{"compound": "cadmium mercury zinc sulfide Cd2Hg2ZnS5", "space_group": "Cm, monoclinic", "system": "Va_Cd^0 defect (site 1 of 2), 50-atom simulation cell, with respect to the elemental phases", "method": "SCAN+rVV10", "remark": "doubtful: it includes the strain energy of another functional's geometry", "defect formation enthalpy ΔHf [eV]": 3.92}
{"compound": "magnesium zinc oxide MgZn2O3", "space_group": "Pmn2_1, orthorhombic", "system": "Zn_Mg^0 defect, 48-atom simulation cell, with respect to the elemental phases", "method": "HSE06 hybrid DFT", "remark": "doubtful: it includes the strain energy of another functional's geometry", "defect formation enthalpy ΔHf [eV]": 2.28}
{"compound": "RuNi3Si8", "space_group": "Fmmm", "system": "neutral Si vacancy (site 1 of 2), 24-atom cell, from the pure elements", "method": "r2SCAN meta-GGA", "defect formation enthalpy ΔHf [eV]": 1.78}
{"compound": "Hf8Ga2C3N3", "space_group": "P-3m1, trigonal", "system": "Va_N^0 defect (site 2 of 2), 48-atom simulation cell, with respect to the elemental phases", "method": "BLYP", "remark": "doubtful: it includes the strain energy of another functional's geometry", "defect formation enthalpy ΔHf [eV]": 4.29}
{"compound": "HfTi2Si2", "space_group": "P4/mbm", "system": "neutral Ti vacancy, 30-atom cell, from the pure elements", "method": "PET-OMat-S (machine-learned potential)", "defect formation enthalpy ΔHf [eV]": 3.47}
{"compound": "Hf3AlCN", "space_group": "P-3m1, trigonal", "system": "Hf_i^0 defect, 48-atom simulation cell, with respect to the elemental phases", "method": "r2SCAN+SOC", "remark": "doubtful: it includes the strain energy of another functional's geometry", "defect formation enthalpy ΔHf [eV]": 1.96}
{"compound": "Ti2TaNbC4", "space_group": "R-3m", "system": "neutral Ti-on-Ta antisite, 32-atom cell, from the pure elements", "method": "LAK", "remark": "doubtful: it includes the strain energy of another functional's geometry", "defect formation enthalpy ΔHf [eV]": -0.63}
{"compound": "SrLa2P2N6", "space_group": "P-1, triclinic", "system": "Va_P^0 defect, 33-atom simulation cell, with respect to the elemental phases", "method": "r2SCAN meta-GGA", "defect formation enthalpy ΔHf [eV]": 5.25}
{"compound": "indium gallium aluminum antimonide InGaAl4Sb6", "space_group": "P1, triclinic", "system": "Sb_Al^0 defect (site 2 of 4), 24-atom simulation cell, with respect to the elemental phases", "method": "DFT-LDA", "remark": "doubtful: it includes the strain energy of another functional's geometry", "defect formation enthalpy ΔHf [eV]": 1.47}
{"compound": "SrScAgSSe2", "space_group": "Cmcm, orthorhombic", "system": "Va_Se^0 defect, 36-atom simulation cell, with respect to the elemental phases", "method": "PET-OMAD-S (machine-learned potential)", "defect formation enthalpy ΔHf [eV]": 2.76}
{"compound": "rubidium calcium magnesium antimonide Rb2CaMgSb2", "space_group": "P-4m2, tetragonal", "system": "Va_Sb^0 defect, 24-atom simulation cell, with respect to the elemental phases", "method": "DFT-LDA", "remark": "doubtful: it includes the strain energy of another functional's geometry", "defect formation enthalpy ΔHf [eV]": 3.17}
{"compound": "V-Mo-Ir compound V6Mo5Ir", "space_group": "Immm, orthorhombic", "system": "Mo_V^0 defect (8-fold site), 24-atom simulation cell, with respect to the elemental phases", "method": "r2SCAN+D3(BJ)+SOC", "remark": "doubtful: it includes the strain energy of another functional's geometry", "defect formation enthalpy ΔHf [eV]": 0.35}